DFT results

The (100) surface plane of SnPbSeTe in P4/nmm (8.8 Å thick film) was studied in DFT-r2SCAN, where its conduction band minimum below the vacuum level equals 3.7 eV.
Within r2SCAN+rVV10, Hf2ZrGeSi2N8 in C2 (remark: doubtful: it includes the strain energy of another functional's geometry) is found to have a HfGeSiN4–HfZrSiN4 mixing energy (I212121 endmembers as reference) of 40.69 meV atom⁻¹.